DFT results

SrPdMnGe2 (F222) | r2SCAN meta-GGA | density of states within about 0.4 eV of the Fermi level 0.416 states/eV per atom | spin polarisation near the Fermi level 20.06 % | largest spin moment on one atom 3.875 μB
LiAgGa₂Se₄ (lithium silver gallium selenide) (I4̄2m) | PET-OMAD-S+D3(BJ) (machine-learned potential) | bulk modulus 52 GPa